Computed values

| Crystal | Symmetry | Case | Functional | Remark | Impurity solution enthalpy [eV] | E_sol(dopant) at the solubility limit [eV] | ΔV per solute atom [Å3] | Solute-vacancy binding energy [eV] |
|---|---|---|---|---|---|---|---|---|
| Ta1 Ti35 | P-6m2, #187 | dilute-limit Ta incorporation | r2SCAN | - | 0.34 | 0.34 | 1.0 | 0.06 |
| Cr1 Si15 Zr48 | P1, #1 | dilute-limit Cr incorporation | r2SCAN | with the Cr on Zr | 0.93 | 0.93 | -6.6 | 0.35 |
| Ti16CoSi31 | C2 | dilute Co solute | r2SCAN | with the Co on Ti | 0.48 | 1.69 | -7.6 | 0.59 |
| Y20Si11Sb | Amm2 | dilute Sb solute | r2SCAN | - | -2.92 | 0.09 | 8.1 | 0.00 |
| OsAl31 | Pm-3m | dilute Os solute | r2SCAN | - | -1.31 | 0.82 | -7.9 | -0.06 |
| Co11 Ga24 Rh1 | I4/mmm, #139 | dilute-limit Rh incorporation | r2SCAN | - | -1.06 | 0.40 | 7.6 | 0.05 |
| OsPt15B16 | Cm | dilute Os solute | r2SCAN | - | 0.80 | 1.50 | -1.0 | -0.05 |
| Hf15 Ru1 Si16 | Cm, #8 | dilute-limit Ru incorporation | r2SCAN | with the Ru on Si | 0.27 | 1.54 | 6.4 | -0.34 |